- reaction AlH(iPr-amd)* → Al(iPr-amd)* + H* on Al-terminated NiAl(100), iPr-amd: N,N'-diisopropylacetamidinate: r2SCAN+rVV10//rev-vdW-DF2 (remark: this method puts whole depositions too far uphill) reaction energy (each species adsorbed separately) 0.04 eV
- CH$_2$CHCH$_2$* → CH$_2$CCH$_2$* + H* on the Si-terminated NiSi$_2$(111) surface with 5.2 CH$_3$/nm² preadsorbed, 1.15 nm² cell: RPBE//rev-vdW-DF2 (remark: not checked against measurements) reaction energy (each species adsorbed separately) 0.53 eV
- the reaction CH3OH* → CH3O* + H* on Ir(111) precovered with 7.8 CO per nm², 1.03 nm² cell: r2SCAN+rVV10//rev-vdW-DF2 (remark: not checked against measurements; the layer rearranges into a higher form than its reference, and a lower one may exist) reaction energy (each species adsorbed separately) 0.18 eV
- Rh(cod)(Cp)* + O* → Rh(cyclo-CCH$_2$CH$_2$CHCHCH$_2$CH$_2$CH)(Cp)* + OH* step on Rh(100), cod: 1,5-cyclooctadiene: r2SCAN+rVV10//rev-vdW-DF2 (remark: this method puts whole depositions too far uphill; an adsorbate's ring lies on the surface, and has nearly left its metal) reaction energy (each species adsorbed separately) -2.38 eV